formula, system, functional, remark, "log10 of the equilibrium fractional coverage by the intact molecule at 250 °C, ignoring reactions"
amorphous SiO2 with 4.1 OH/nm², "Mo(CO)6 adsorbed on a full inhibitor layer of trimethoxy(propyl)silane (bound by Si(nPr)(OMe)3 + H* → SiC5H13O2* + CH4O; 2.8 per nm²), less one molecule per cell,, surface cell area 1.45 nm², p = 10 Pa", transition-state theory on HSE06-D3(BJ)//r²SCAN+rVV10, not checked against measurements; one patch of a glass that a learned potential made; the slab has a lower form; with estimated vibrations, -6.2